Formula & Space group & System & Method & Remark & Result \\
\hline
P21/c HfO2 with 3.12% of the cations replaced by Te & - & 0 GPa, Hf31TeO64 quasirandom supercell, single configuration & DFT (PBEsol) & - & mean static dielectric constant at fixed strain 19.0; lowest principal clamped static permittivity ε^S 15.8; intermediate principal low-frequency dielectric constant at constant strain, ionic plus electronic 19.8; largest principal static relative permittivity ε^S 21.3 \\
(0001) slab in vacuum with 6 cation layers cleaved from bulk wurtzite AlN (space group P6_3mc) & - & 2×2 slab model with a 33 Å² cross section, F⁻/H⁺ added to the positive/negative side, 3 per side & HSE06 on r2SCAN+rVV10 geometries & not checked against measurements & surface formation energy (mean of both faces, relative to the crystal and free HF at 0 K) -0.04 J m-2; formation energy from bulk wurtzite (P63mc) and free HF molecules at 0 K -7.2 meV per cation \\
Mo(110) (clean surface) & - & MoCl5 adsorbed on a full inhibitor layer of 1,3-dimethylimidazol-2-ylidene (bound by IMe → C5H7N2* + ½ H2; 2.6 per nm²), 10 Pa gas pressure, 1.54 nm² cell & transition-state theory on rev-vdW-DF2//r2SCAN+rVV10 & not checked against measurements; with estimated vibrations & log10 of the equilibrium site occupancy (fraction of sites) by the intact molecule at 400 °C, neglecting reactions 0.0 \\
slab model of the antipolar orthorhombic Pbca Hf0.5Zr0.5O2 (010) surface (free-standing, 8 cation layers) & - & indexed with a = 10.0 Å, b = 5.2 Å, c = 5.1 Å, alternating Hf/Zr layers, no adsorbates & r2SCAN+rVV10 & not checked against measurements & ECoN in cation layer 1 (numbered from the side with the higher vacuum level) 5.1; ECoN in cation layer 2 (numbered from the side with the higher vacuum level) 6.7; ECoN in cation layer 3 (numbered from the side with the higher vacuum level) 6.9; ECoN in cation layer 4 (numbered from the side with the higher vacuum level) 6.8; ECoN in cation layer 5 (numbered from the side with the higher vacuum level) 6.9; ECoN in cation layer 6 (numbered from the side with the higher vacuum level) 6.8 \\
V_O near the interfaces of SiO2 on polar-terminated GaN & - & 2.5 Å into amorphous SiO2 from interface 1 (Ga face, (0001), of GaN), site bonded to 2 Si, EF at the GaN VBM, relative to O2 molecules & HSE06 hybrid DFT & one site in one model; not checked against measurements & formation energy (q = +1) 4.35 eV; formation energy (q = 0) 5.18 eV \\
diamond cubic Si & Fd-3m & As on Si's site next to N on Si's site, in its lowest form at each charge & DD-r2SCAN & - & relaxation volume in charge state 0 -18.6 Å3; strain derivative of the formation energy in charge state 0 under tensile biaxial strain in the (001) plane 146 meV/%; rate of change of the formation energy with uniaxial-stress tensile strain along [110], q = 0, lowest value over orientations -17 meV/%; maximum ∂E_form/∂ε over orientations, uniaxial tension along [110] with lateral relaxation, charge state 0 153 meV/% \\
F/TiN(100) at a coverage of 11.2 atoms/nm² on the initially bare surface & - & recoil ejection of F from the surface, single trajectory, topmost F bonded to 1 surface Ti atom and given 6.43 eV of kinetic energy along the outward normal, 0.71 nm² supercell, T = 0 K & r2SCAN molecular dynamics & - & rise in potential energy 7.01 fs into the simulation 1.71 eV; rise in potential energy 15.71 fs into the simulation 3.51 eV; rise in potential energy 25.03 fs into the simulation 4.56 eV; rise in potential energy 39.22 fs into the simulation 5.22 eV; rise in potential energy 55.82 fs into the simulation 5.48 eV \\
the reaction CCC(CH2)CO* → CH2CCC* + CO* on Ru(10-15) & - & - & rev-vdW-DF2 & - & d(C–C) at the saddle point for the bond being cleaved 1.72 Å; magnitude of the imaginary vibrational wavenumber at the saddle point, slab kept rigid 329 cm⁻¹; Bader charge on the adsorbate in the transition state (net) -1.14 e; zero-point energy contribution to the forward activation barrier -0.06 eV \\